DFT results

compound & system & functional & remark & transition-state energy of a proton's move on adsorption (relative to the separated reactants) [eV] \\
\hline
amorphous Ta2O5 with 4.7 OH per nm² & reaction O-H* + MoOCl4 → O-MoOCl3* + HCl, 1.27 nm² cell & rev-vdW-DF2//r2SCAN+rVV10 & r2SCAN+rVV10 missed its lab check on barriers; a lower path may exist; a proton moves first, over the path's highest saddle; one patch of a glass that a learned potential made; the slab has a lower form & -1.07 \\
AlN(0001) fully covered by NH$_{2}$ and NH$_{3}$ in a 3:1 ratio, one per top Al site & reaction N-H* + MoO2Br2 → N-MoOBr2(OH)*, in-plane cell area 1.00 nm² & rev-vdW-DF2//r2SCAN+rVV10 & r2SCAN+rVV10 missed its lab check on barriers; a lower path may exist; a proton moves first, over the path's highest saddle; the polar slab has an unscreened field & 0.11 \\
a-HfO$_{2}$ (6.7 OH/nm²) & reaction TiCl4 → TiCl3* + Cl*, in-plane cell area 1.19 nm² & rev-vdW-DF2//r2SCAN+rVV10 & r2SCAN+rVV10 missed its lab check on barriers; a lower path may exist; a proton moves first, over the path's highest saddle; one patch of a glass that a learned potential made & -1.01 \\